Computed values

Within DFT (PBEsol), rhombohedral PbBi2TiO6 in No. 146 ((0001) in-plane biaxial strain of +1%) (remark: doubtful) is found to have a CBM effective mass of 0.91 m_0.

Within DFT-LDA, KInTe2 in I4/mcm is found to have a CBM effective mass of 0.24 m_0.

Within DFT (PBEsol), BaSrTi2O6 in P4/mmm (+1.5% biaxial strain in the (001) plane) is found to have a CBM effective mass of 0.57 m_0.

Within optB86b-vdW, tetragonal SnSi4Ge5 in No. 82 (-1% uniaxial strain parallel to [001]) is found to have a CBM effective mass of 0.27 m_0.

Within DFT (PBE), monoclinic Sc7InN8 in No. 12 (+1% biaxial (010) strain at constant perpendicular cell length) (remark: doubtful) is found to have a CBM effective mass of 0.29 m_0.

rhombohedral AgAu3O2 in No. 166 ((0001) in-plane biaxial strain of +1.5%) was studied in TPSS, where its CBM effective mass equals 0.85 m_0.

Within DFT (PBEsol), monoclinic Ag3SnP7 in No. 11 (+3% biaxial (001) strain at constant perpendicular cell length) is found to have a CBM effective mass of 0.37 m_0.

rhombohedral sodium niobate in No. 161 was studied in DFT (PBE), where its CBM effective mass equals 1.04 m_0.

Within GLLB-SC, trigonal GeSiP2 in No. 156 (pressure: 1 GPa) (remark: doubtful) is found to have a CBM effective mass of 0.38 m_0.

Within DFT-LDA, monoclinic SnSi3O8 in No. 5 is found to have a CBM effective mass of 0.74 m_0.

monoclinic YSc2InN4 in No. 10 was studied in r2SCAN meta-GGA, where its CBM effective mass equals 0.33 m_0.

Within r2SCAN meta-GGA, trigonal Cd5HgS3Se3 in No. 156 is found to have a CBM effective mass of 0.09 m_0.

Within PBE+D3(BJ), In2AlGaO6 in R3 is found to have a CBM effective mass of 0.22 m_0.

Within LAK, trigonal Mo2S3Se in No. 156 ((0001) in-plane biaxial strain of -1.5%) is found to have a CBM effective mass of 0.53 m_0.

Within DFT (PBE), tetragonal Rb3Na2Br5 in No. 139 ((001) in-plane biaxial strain of +3%) is found to have a CBM effective mass of 0.40 m_0.

Within r2SCAN meta-GGA, TaVNb2O10 in Cm (at 5 GPa) (remark: doubtful: the cells may differ in a second way, such as a distortion that only some of them made, so their differences needn't come from the stated change) is found to have a CBM effective mass of 0.99 m_0.

monoclinic TiSiN2O in No. 9 was studied in DFT (PBEsol) (remark: doubtful), where its CBM effective mass equals 3.86 m_0.

rhombohedral In5GaN6 in No. 146 was studied in rSCAN, where its CBM effective mass equals 0.04 m_0.

Within GFN1-xTB (tight binding), monoclinic GeSi2N4 in No. 6 ((100) in-plane biaxial strain of -0.8%) (remark: doubtful) is found to have a CBM effective mass of 1.26 m_0.

Within PBE+D3(BJ), triclinic MoTe4Br in No. 2 (pressure: 2 GPa) (remark: doubtful) is found to have a CBM effective mass of 0.28 m_0.

Within DFT (PBEsol), CuPt-ordered InAlP2 is found to have a CBM effective mass of 0.32 m_0.

Within DFT-LDA, InAlS3 in Cm (remark: doubtful) is found to have a CBM effective mass of 0.40 m_0.

tetragonal Hf2Zr3O10 in No. 139 ((001) in-plane biaxial strain of -1%) was studied in DFT (PBE), where its CBM effective mass equals 0.83 m_0.

Within DFT (PBE), monoclinic HfSi3O8 in No. 5 (pressure: 9 GPa) is found to have a CBM effective mass of 1.94 m_0.